A surface As atom (bonded to Ga, and to O and Ru of the adsorbate; 1.5 Å above the adsorbate-free surface's top heavy atom) beside intact adsorbed RuO4 on clean In0.5Ga0.5As(110) surface (surface coverage 0.69 nm⁻²) was studied in r2SCAN ΔSCF on r2SCAN+rVV10 geometries (remark: its lab check passed, but had no case like this; the alloy is an ordered stand-in; a bond of the surface opens), where its ΔBE_initial(As 3d5/2) vs. substrate peak equals 1.06 eV.